{"compound": "tetragonal AgAuZr4", "space_group": "P4/mmm, tetragonal", "method": "MS-B86bl", "remark": "doubtful: it includes the strain energy of another functional's geometry", "E_form [eV per atom]": -0.3}
{"compound": "trigonal Au7Cu2", "space_group": "P-31m, trigonal", "method": "rMS-RPBEl", "E_form [eV per atom]": 0.0}
{"compound": "orthorhombic Hf3OZn", "space_group": "Cmcm, orthorhombic", "method": "HSE06", "remark": "doubtful: it includes the strain energy of another functional's geometry", "E_form [eV per atom]": -1.1}
{"compound": "ZrTiAg", "space_group": "I4mm", "method": "r2SCAN", "E_form [eV per atom]": -0.1}